rhombohedral Al2(CN2)3 (11-20) (space group R-3c, #167) (terminated by CN4 over 2 C) was studied in r²SCAN, where its surface energy σ equals 0.66 J/m².
Within r²SCAN+rVV10, orthorhombic La6SiP4 (100) (space group Cmcm, #63) (terminated by La6SiP4 over La6SiP4) is found to have a surface energy σ of 1.36 J/m².
The (310) surface of K2AuSb (space group Cmcm) (ending in half a plane of K over Sb, half a plane of K and 2 Au) was studied in r²SCAN+rVV10, where its surface energy σ equals 0.38 J/m².
Within r²SCAN+rVV10, rock-salt SrS (210) (space group Fm-3m, #225) (terminated by a half layer of SrS over SrS) is found to have a surface energy σ of 0.88 J/m².
TlSe-type TlS (100) (terminated by S over 2 Tl) was studied in r²SCAN+rVV10, where its surface energy σ equals 0.35 J/m².
Within r²SCAN+rVV10, the (103) surface of Sb4Se3S3 (space group P21/m) (ending in Se over S (out of SbS2), SbSe, 2 Sb, SbS (out of SbS2) and Se) is found to have a surface energy σ of 0.26 J/m².
The (100) surface of Y2Al (space group Pnma) (ending in Y over Y and Al) was studied in r²SCAN, where its surface energy σ equals 1.26 J/m².
Within r²SCAN+rVV10, rock-salt BaSe (110) (space group Fm-3m, #225) (terminated by a half layer of BaSe over BaSe) is found to have a surface energy σ of 0.65 J/m².
Within r²SCAN, ThCr2Si2-type BaRu2As2 (101) (space group I4/mmm, #139) (terminated by a half layer of Ba over Ru) is found to have a surface energy σ of 1.39 J/m².
Within r²SCAN+U, the (100) surface of GeVO4 (space group Cmmm) (ending in O over GeVO2) is found to have a surface energy σ of 0.83 J/m².
Within r²SCAN, α-SnWO4 (010) (terminated by a half layer of Sn over O) is found to have a surface energy σ of 0.34 J/m².
beta-In2S3 (110) (terminated by a half layer of In over In3S6) was studied in r²SCAN, where its surface energy σ equals 0.40 J/m².
Within r²SCAN, orthorhombic NbFeAs (001) (space group Pnma, #62) (terminated by Fe over As) is found to have a surface energy σ of 1.65 J/m².
tetragonal Tb2BiO2 (103) (space group I4/mmm, #139) (terminated by O over Tb2Bi) was studied in r²SCAN, where its surface energy σ equals 0.87 J/m².
tetragonal DyOs2Si2 (103) (space group I4/mmm, #139) (terminated by Os over Si) was studied in r²SCAN, where its surface energy σ equals 2.01 J/m².
orthorhombic Ba2LaAlSe5 (100) (space group Cmc21, #36) (terminated by Ba2LaAlSe5 over Ba2LaAlSe5) was studied in r²SCAN+rVV10, where its surface energy σ equals 0.86 J/m².
Within r²SCAN, tetragonal Hf4TiN5 (100) (space group I4/m, #87) (terminated by a half layer of TiN over HfN) is found to have a surface energy σ of 2.04 J/m².
Within r²SCAN, tetragonal GaTi8N4 (110) (space group I4/m, #87) (terminated by a half layer of Ga over Ti) is found to have a surface energy σ of 2.14 J/m².
Within r²SCAN+rVV10, orthorhombic Ba2ZnSe3 (100) (space group Pnma, #62) (terminated by a half layer of Ba over Se) is found to have a surface energy σ of 0.76 J/m².
Within r²SCAN, the (100) surface of Li2Sn5 (space group P4/mbm) (ending in half a plane of Sn over Sn and Li) is found to have a surface energy σ of 0.46 J/m².
The (100) surface of K2PdBr4 (space group P4/mmm) (ending in half a plane of K over 2 Br) was studied in r²SCAN+rVV10, where its surface energy σ equals 0.24 J/m².
tetragonal TlCu2S2 (101) (space group I4/mmm, #139) (terminated by a half layer of Tl over Cu) was studied in r²SCAN, where its surface energy σ equals 0.38 J/m².
Within r²SCAN, tetragonal BaMnAsF (100) (space group P4/nmm, #129) (terminated by BaMnAsF over BaMnAsF) is found to have a surface energy σ of 0.85 J/m².
CsCl-type LaCd (110) (space group Pm-3m, #221) (terminated by LaCd over LaCd) was studied in r²SCAN, where its surface energy σ equals 0.80 J/m².
Within r²SCAN, tetragonal Cu2FeSiSe4 (001) (space group I-42m, #121) (terminated by a half layer of Cu over 2 Se) is found to have a surface energy σ of 0.37 J/m².
Within r²SCAN, the (110) surface of ThMg2 (space group Fd-3m) (ending in half a plane of Mg over ThMg) is found to have a surface energy σ of 1.08 J/m².
Within r²SCAN, the (001) surface of effenbergerite (BaCuSi4O10) (terminated by a half layer of Ba over CuO4) is found to have a surface energy σ of 0.63 J/m².
hexagonal CuIn (0001) (space group P6/mmm, #191) (terminated by a half layer of In over Cu3In) was studied in r²SCAN, where its surface energy σ equals 0.87 J/m².
The (001) surface of orthorhombic-I HfO2 (space group Pbca) (ending in O over O and Hf) was studied in r²SCAN, where its surface energy σ equals 1.94 J/m².
Within r²SCAN, monoclinic Na2Pr4O2Cl9 (001) (space group P21/m, #11) (terminated by Cl over 2 Na) is found to have a surface energy σ of 0.21 J/m².
trigonal AgInSe2 (11-20) (space group P3m1, #156) (terminated by AgInSe2 over AgInSe2) was studied in r²SCAN+rVV10, where its surface energy σ equals 0.25 J/m².
orthorhombic MoPt3Si4 (100) (space group Pnma, #62) (terminated by 2 Si over MoPt3) was studied in r²SCAN, where its surface energy σ equals 2.06 J/m².